La4YSe5 [I4/mmm], (110) surface, 6.0 Å film; HSE06; calculated energy gap 0.00 eV
(11-20)-oriented NaYSSe surface [R3m, #160], 6.0 Å thick film; LDA (remark: doubtful: it includes the strain energy of another functional's geometry); surface energy σ 1.04 J/m2
Tb2Pd2In intermetallic [P4/mbm, #127]; MACE-MPA-0 (machine-learned potential); volume 22.7 A^3/atom
Zr2TiGe2 (zirconium titanium germanide) [P4/mbm, #127], neutral vacant Ti site (Va_{Ti}), 30-site supercell; rev-vdW-DF2; density of states within about 0.4 eV of the Fermi energy 0.786 states/eV per atom